DFT results

When Mg3BN3 [P4/mmm] (+0.75% biaxial strain in the (100) plane) is calculated with HSE06 hybrid DFT, the calculated minimum direct band gap is 1.551 eV, the total energy per atom referenced to zero strain is 1.132 meV atom⁻¹ and the mean in-plane normal stress in the tension-positive convention is 2.477 GPa.
When TaCuAgLiTe4 [P222, No. 16] is calculated with HSE06 hybrid DFT, the calculated minimum direct band gap is 1.970 eV.